[r2SCAN] Cu7Ag2 (P-31m): formation energy = 0.10 eV/atom
[revM06] Cu2S2Se2SiZn (Fmm2), at 4 GPa: computed smallest direct gap = 3.850 eV
[PBEsol] Cu2Ga2SeTe3 (Cm) (remark: doubtful: it relaxed to a cell whose proportions differ from the given one's by over 8%): volume = 25.6 Å³/atom
[r2SCAN+D3(BJ)] AtBr2I (Cmc2_1): hole mass (harmonic mean over directions) = 1.658 m_e
[AK13] Sr2Mg2SiGe (Pmc21): onset of strong absorption (10 per μm) = 1.802 eV, reflectance at 589 nm = 46.80 %, extinction coefficient at 589 nm = 1.544, refractive index at 193 nm = 0.821, extinction coefficient at 193 nm = 1.791
[PBEsol+DMFT] AgPd2Sn (P4/mmm): largest lasting moment of a d shell in the paramagnet = 0.020 μB, largest instantaneous moment of a d shell = 0.649 μB, mass enhancement of the quasiparticles = 1.016
[PBEsol] MgCd5ZnTe7 (R3m): electron effective mass = 0.08 m_e
[optB88-vdW] C6H8N2O2 (P21/c), +1.2% biaxial strain in the (001) plane: hole mass (harmonic mean over directions) = 3.101 m_e
[HSE06] AsSb2SeY4 (Cmmm): density of states within about 0.4 eV of the Fermi level = 0.232 states/eV per atom
[PET-OMat-S (machine-learned potential)] MgCd2Hg2Te5 (Imm2), +1.5% biaxial strain in the (001) plane: energy relative to the unstrained cell = 1.811 meV/atom, mean in-plane stress, positive in tension = 0.541 GPa
[PBEsol] As2Ba5OTe (P4/mmm): computed band gap = 0.45 eV
[MACE-MPA-0+D3(BJ) (machine-learned potential)] C2H2N2O (Pnma), at 1 GPa: volume = 11.1 Å³/atom